With vdW-DF-cx, we obtain for LaLu₅Ru₄Ni₂ (I4/mmm) a density of states within about 0.4 eV of the Fermi energy of 0.514 states/eV per atom.
With r²SCAN, we obtain for Ti₄Pt₇Ge₆ (Im3̄m) (at 2.5 GPa) a density of states within about 0.4 eV of the Fermi energy of 0.564 states/eV per atom, a spin polarization P close to the Fermi level of 47.06 % and a max. atomic spin moment ms of 1.067 Bohr magnetons.
Calculations on C12H8N2Te4 (P-1) (+1% biaxial strain in the (001) plane) with rVV10 yield a density of states within about 0.4 eV of the Fermi energy of 0.106 states/eV per atom, a strain energy Es of 0.218 meV/atom and an average of the two in-plane principal stresses (tension taken as positive) of 0.251 GPa.
Calculations on Ni₆Al₅Si (Cmmm) with HSE yield a density of states within about 0.4 eV of the Fermi energy of 0.266 states/eV per atom.
Calculations on Ir₂Ga₅ (C2/c) (-3% uniaxial strain along [010]) with r2SCAN+SOC yield a density of states within about 0.4 eV of the Fermi energy of 0.174 states/eV per atom.
Calculations on Sc₈Ru₆CoRh (Cmmm) (+3% uniaxial strain along [010]) with GGA-PBEsol yield a density of states within about 0.4 eV of the Fermi energy of 0.795 states/eV per atom, a strain energy Es of 9.108 meV/atom and a uniaxial tensile stress (negative in compression) of 5.818 GPa.
With rMS-RPBEl, we obtain for HfNbZr₂Ti₄As₄ (Amm2) a density of states within about 0.4 eV of the Fermi energy of 0.599 states/eV per atom.
With DFT-LDA, we obtain for Pd₄Ni (R3̄m) (spins ferromagnetic) a density of states within about 0.4 eV of the Fermi energy of 1.633 states/eV per atom, a spin polarization P close to the Fermi level of -31.67 % and a max. atomic spin moment ms of 0.886 Bohr magnetons.
Calculations on Pb4GeSi7 (P3m1) (on the lattice of Sn4GeSi7) with LAK yield a density of states within about 0.4 eV of the Fermi energy of 0.226 states/eV per atom.
Calculations on U₄ReOsAl₆ (P3̄m1) (+4.5% uniaxial strain along [0001], other dimensions held) with r²SCAN yield a density of states within about 0.4 eV of the Fermi energy of 0.873 states/eV per atom, a spin polarization P close to the Fermi level of 60.73 % and a max. atomic spin moment ms of 2.435 Bohr magnetons.
Calculations on Ag₃Cd₂BiO₆ (C2/m) with r2SCAN-L yield a density of states within about 0.4 eV of the Fermi energy of 0.225 states/eV per atom.
Calculations on ScCu7O12 (Im-3) (+3% biaxial strain in the (110) plane) with GGA-PBEsol yield a density of states within about 0.4 eV of the Fermi energy of 0.471 states/eV per atom, a strain energy Es of 13.40 meV/atom and an average of the two in-plane principal stresses (tension taken as positive) of 7.903 GPa.